DFT (PBEsol) gives In3NiLa4 in No. 25 a density of states within about 0.2 eV of the Fermi level of 0.985 states/eV per atom.

PET-OMAD-S (machine-learned potential) gives chalcopyrite SnMgSb2 an energy of formation of -0.10 eV per atom.

DFT (PBEsol) predicts that HfSi2 in P6222 has a lowest optical phonon at the zone centre (negative if imaginary) of 99.61 cm⁻¹.

hybrid DFT (HSE06) predicts that Fe3Se in No. 63 has a volume of 15.2 Å³ per atom.